{"formula": "monoclinic CuGaPt", "sg": "C2/m, No. 12", "xc": "r2SCAN meta-GGA", "ΔHf [eV per atom]": -0.37}